Simulation summary

Crystal & Space group & Case & Functional & Remark & Result \\
\hline
H2NiO2 & P-3m1 & neutral O vacancy, under +0.75% of biaxial strain in the (0001) plane, 45-atom cell & DFT (PBEsol) & - & net spin moment of the cell 18 μB; largest spin moment on one atom 1.599 μB \\
SnSiO4 & I-4, no. 82 & point defect Bi_Si, substitution level 1/5 & DFT (PBEsol) & - & net spin moment of the cell 1 μB; largest spin moment on one atom 0.163 μB \\
GeSi3O8 & Cmmm, no. 65 & point defect N_O (site 1 of 3), substitution level 1/16 & DFT (PBEsol) & - & net spin moment of the cell 1 μB; largest spin moment on one atom 0.544 μB \\
ZnMg3O4 & Pm-3m, no. 221 & neutral point defect V_Mg, 32-atom host supercell & DFT (PBEsol) & doubtful: the moment doesn't fit the electron count, so bands are partly filled on this k-mesh & net spin moment of the cell 0.764 μB; largest spin moment on one atom 0.048 μB \\
AlB2N3 & Cm & neutral N vacancy (next to 1 B), 30-atom cell & rSCAN & - & net spin moment of the cell 1 μB; largest spin moment on one atom 0.124 μB \\
Ge2As2Te5 & P-3m1, no. 164 & neutral point defect V_Te (next to 3 As), 36-atom host supercell & DFT (PBE) & doubtful: the moment doesn't fit the electron count, so bands are partly filled on this k-mesh & net spin moment of the cell 1.556 μB; largest spin moment on one atom 0.315 μB \\
BaLi2GeS4 & I-42m & neutral Ba vacancy, 32-atom cell & r²SCAN+rVV10 & - & net spin moment of the cell 1.926 μB; largest spin moment on one atom 0.122 μB \\
Cs2MgZnF6 & Fm-3m & Sb substituting for Zn, 1 in 4 & DFT (PBEsol) & - & net spin moment of the cell 1 μB; largest spin moment on one atom 0.213 μB \\
W3S5Te & - & neutral point defect V_W (next to 6 S) in a sheet, 27-atom host supercell & revPBE & doubtful: the moment doesn't fit the electron count, so bands are partly filled on this k-mesh & net spin moment of the cell 1.778 μB; largest spin moment on one atom 0.144 μB \\
TiO2 & C2221, no. 20 & point defect H_O (site 3 of 3), substitution level 1/24 & DFT (r2SCAN) & - & net spin moment of the cell 0.999 μB; largest spin moment on one atom 0.154 μB \\
Sn3TiS7Te & R3m, no. 160 & neutral point defect V_S (site 3 of 3), 24-atom host supercell & DFT (LDA) & - & net spin moment of the cell 0.000 μB; largest spin moment on one atom 0.000 μB \\
SnSi11 & P-4m2 & In substituting for Sn, 1 in 4 & DFT (PBEsol) & doubtful & net spin moment of the cell 0.262 μB; largest spin moment on one atom 0.025 μB \\
willemite-II Si3N4 & - & neutral point defect Li_i, 28-atom host supercell & RPBE & doubtful & net spin moment of the cell 0.111 μB; largest spin moment on one atom 0.015 μB \\
AlInP2 & P-4m2, no. 115 & neutral point defect V_P (next to 4 Al), 32-atom host supercell & DFT (LDA) & doubtful & net spin moment of the cell 0.000 μB; largest spin moment on one atom 0.000 μB \\
GaIn3Se2S2 & P3m1, no. 156 & point defect Sn_In (next to 1 In and 3 S), substitution level 1/12 & PBE+D3(BJ) & doubtful: the moment doesn't fit the electron count, so bands are partly filled on this k-mesh & net spin moment of the cell 0.661 μB; largest spin moment on one atom 0.106 μB \\
In2CuO4 & I41/amd, no. 141 & point defect Co_In, substitution level 1/8 & HSE03 & - & net spin moment of the cell 4 μB; largest spin moment on one atom 0.791 μB \\
TaLuO4 & P2/c, no. 13 & point defect Ir_Ta, substitution level 1/4 & DFT (PBE) & - & net spin moment of the cell 2 μB \\
rock-salt PbSe & Fm-3m, no. 225 & point defect Bi_Pb, doped with 12.5% bismuth & LAK & doubtful & net spin moment of the cell 0.312 μB; largest spin moment on one atom 0.167 μB \\
MgInAlO4 & R3m & neutral Mg-on-Al antisite, 28-atom cell & PBE+D3 & - & net spin moment of the cell 1 μB; largest spin moment on one atom 0.151 μB \\
Mo2SSe3 & P-3m1, no. 164 & neutral point defect S_Mo (next to 3 S and 3 Se), 36-atom host supercell & optB88-vdW & - & net spin moment of the cell 0.098 μB; largest spin moment on one atom 0.017 μB \\
TiBaO3 & Amm2, no. 38 & neutral point defect V_Ti, 30-atom host supercell & DFT (PBEsol) & - & net spin moment of the cell 4 μB; largest spin moment on one atom 0.374 μB \\
LiGaSe2 & Pna21 & I substituting for Se (site 1 of 2), 1 in 16 & revTPSS & - & net spin moment of the cell 1 μB; largest spin moment on one atom 0.243 μB \\
Nb2YLaO8 & C2, no. 5 & point defect H_O (site 1 of 4), doped with 6.25% hydrogen & DFT (PBEsol) & doubtful & net spin moment of the cell 1 μB; largest spin moment on one atom 0.439 μB \\
YLaO3 & P3m1, no. 156 & neutral point defect V_Y, 30-atom host supercell & DFT (PBEsol) & - & net spin moment of the cell 2.998 μB; largest spin moment on one atom 0.305 μB \\